DFT results

Formula; Case; Functional; Remark; Result
NbSeI2; two-dimensional crystal; DFT-PBEsol; -; "thickness between the outermost atoms 4.471 angstrom; a-axis length 5.047 angstrom; b lattice parameter 7.486 angstrom; mean bond length between the Se site and its 2 nearest neighbours 2.527 angstrom"
NaNbCl6; sheet, +1.5% biaxial strain in its plane; DFT-PBEsol; doubtful; "thickness between the outermost atoms 9.211 angstrom; minimum first-shell distance around Na 2.815 angstrom; distance from sodium to the furthest atom in its first coordination sphere 2.961 angstrom"
NbO2; two-dimensional crystal, +1.6% uniaxial strain along a shortest lattice vector; DFT-PBEsol; -; thickness between the outermost atoms 2.336 angstrom
ordered Ga2Se0.5S2.5; two-dimensional crystal, on the lattice of Sc4SeS5; DFT-PBE; -; "thickness between the outermost atoms 9.694 angstrom; avg. 1NN shell distance (Ga site) 2.687 angstrom"
GaHO2; two-dimensional crystal; DFT-PBE; -; "thickness between the outermost atoms 0.001 angstrom; a-axis length 2.872 angstrom; b lattice parameter 4.964 angstrom; mean bond length between the Ga site and its 4 nearest neighbours 1.895 angstrom"